Computed values

| formula | system | functional | Ge-S Wiberg bond order (bond to the leaving group) | intrinsic atomic orbital charge on the central Ge [e] | intrinsic atomic orbital charge on the leaving S [e] | Ge-F Wiberg bond order (new bond) |
|---|---|---|---|---|---|---|
| the intermediate in the aqueous cleavage of the Ge-S bond of GeH2(OH)-SGeH3 (a cluster model of GeS2) by HF | 3 further explicit waters, etchant at 1 mol/L, associative path; at this point: adduct | ωB97M-V/SMD//B3LYP-D4 | 0.70 | 0.99 | -0.61 | 0.33 |